## Cs4CdZnPb2 (C2/m), Ag substituting for Cd, 1 in 4
DD-RSH-CAM results
theoretical largest spacing between adjacent energy levels near the Fermi level: 0.262 eV
total spin magnetic moment of the cell: 1 μ_B
largest atomic spin magnetic moment: 0.110 μ_B

## MgAg6Bi (P-6m2), neutral Bi-on-Ag antisite (site 2 of 2), 24-atom cell
GGA-PBEsol results
density of states N(E) averaged over approximately E_F ± 0.4 eV: 0.304 states/eV per atom